With DFT-r2SCAN, we obtain for YRhZn11 (space group C2/m) a bulk modulus of 103 GPa.

Calculations on Nb$_{3}$Tb$_{2}$Ge$_{4}$ (space group No. 62) with DFT-r2SCAN yield a states at the Fermi level of 0.32 per eV per atom.

With DFT-r2SCAN, we obtain for AgPdSr$_{2}$P$_{2}$ (space group No. 187) a nearest neighbours (Ag–P) of 2.46 Å, a nearest neighbours (Pd–P) of 2.46 Å and a nearest neighbours (Sr–Pd) of 3.24 Å.

With r²SCAN+U, we obtain for MnCoP$_{4}$O$_{12}$ (space group No. 15) a formation energy of -2.33 eV per atom.

Calculations on Au$_{4}$Pd$_{4}$Mn (space group No. 139) with DFT-r2SCAN yield a width of hyperbolic range of 0.00 eV and a mean interband ε2 from 800 to 2500 nm of 24.

Calculations on Np$_{2}$ClF$_{6}$ (space group No. 71) with r²SCAN+U yield a unscreened plasma energy of free electrons of 0.53 eV, a least unscreened plasma energy over polarisations of 0.15 eV, a lowest plasmon of 0.84 eV, a width of clear window above plasmon of 3.24 eV, a sunlight absorbed by an opaque piece of 91 % and a daylight through a 10 nm film of 97 %.

With DFT-r2SCAN, we obtain for AuPt$_{9}$Sc$_{2}$ (space group No. 123) a mean Bader basin volume (Sc) of 9.0 Å³, a mean Bader basin volume (Pt) of 17.3 Å³ and a mean Bader basin volume (Au) of 16.0 Å³.

With r²SCAN shifted to the HSE06 gap, we obtain for WLa$_{2}$C$_{3}$ (space group No. 64) a refractive index at long wavelengths of 4.25, an electronic permittivity of 18.0, a refractive index at 589 nm of 3.68, a birefringence at long wavelengths of 0.331, a birefringence at 589 nm of 0.622 and an onset of direct absorption at 1 per μm of 0.56 eV.

Calculations on Sn$_{2}$In$_{6}$Sr (space group No. 123) with DFT-HSE06 yield a calculated band gap of 0.00 eV.

Calculations on NbTa$_{14}$Ti (space group No. 65) with DFT-r2SCAN yield a field gradient Vzz (Ti) of 0.42 ×10²¹ V/m², a field gradient's asymmetry (Ti) of 0.02, a quadrupole coupling size (Ti) of 2.51 MHz, a highest NQR line (Ti) of 0.538 MHz, a field gradient Vzz (Nb) of 1.13 ×10²¹ V/m² and a field gradient's asymmetry (Nb) of 0.81.

With DFT-r2SCAN, we obtain for MgZn2Ga (space group Cmcm) a states at the Fermi level per eV per atom of its element (Zn 3d) of 0.007, a states at the Fermi level per eV per atom of its element (Ga 4s) of 0.033 and a states at the Fermi level per eV per atom of its element (Ga 4p) of 0.35.

With DFT-r2SCAN, we obtain for AcLa$_{5}$N$_{6}$ (space group No. 12) a formation energy of -1.47 eV per atom.

Calculations on Cs2K2OsO4 (space group C2/m) with DFT-HSE06 yield a calculated least direct gap of 2.01 eV.

With r²SCAN+rVV10, we obtain for ZnSr$_{2}$Br$_{6}$ (space group No. 14) a nearest neighbours (Zn–Br) of 2.53 Å and a nearest neighbours (Sr–Br) of 3.06 Å.

Calculations on C16H13NO5 (space group P-1) with r²SCAN+rVV10 yield a distance to the next valence band of 0.07 eV.

Calculations on CrVSi$_{4}$ (space group No. 3) with DFT-r2SCAN yield a mean Bader basin volume (V) of 9.4 Å³, a mean Bader basin volume (Cr) of 10.1 Å³ and a mean Bader basin volume (Si) of 13.2 Å³.

Calculations on AgNiF3 (space group R-3) with r²SCAN+U shifted to the HSE06 gap yield a refractive index at 589 nm (across c) of 1.65 and a refractive index at 589 nm (along c) of 1.64.

With r²SCAN+rVV10, we obtain for Pb$_{4}$RaSe$_{5}$ (space group No. 71) a formation energy of -0.96 eV per atom.

With DFT-r2SCAN, we obtain for anatase-type SnO$_{2}$ an electron density of states mass of 0.25 m_e, an effective density of conduction states at 300 K of 3.1e+18 per cm³, a distance to the next conduction band of 3.93 eV, a hole mass of 4.0 m_e, a hole density of states mass of 12 m_e and an effective density of valence states at 300 K of 1e+21 per cm³.

Calculations on WPdK$_{2}$S$_{4}$ (space group No. 70) with r²SCAN+rVV10 yield a mean Bader charge (K) of 0.85 e, a mean Bader charge (Pd) of 0.02 e, a mean Bader charge (W) of 1.65 e and a mean Bader charge (S) of -0.84 e.

Calculations on Cr$_{3}$SBr$_{4}$Cl$_{3}$ (space group No. 156) with r²SCAN+U+rVV10 yield an electrons per atom (filled shells, Cl 3p) of 5.4 and a band centre from the valence band top (filled shells, Cl 3p) of -2.73 eV.

Calculations on GaAu$_{6}$La$_{2}$ (space group No. 164) with DFT-r2SCAN yield a mean Bader basin volume (La) of 20.8 Å³, a mean Bader basin volume (Au) of 23.3 Å³ and a mean Bader basin volume (Ga) of 13.9 Å³.

With DFT-r2SCAN, we obtain for Ba7Ta2Nb4O21 (space group R-3m) a hydrostatic bulk modulus of 135 GPa.

With r²SCAN+U, we obtain for V$_{5}$P$_{6}$O$_{24}$Te (space group No. 1) a calculated band gap of 0.00 eV.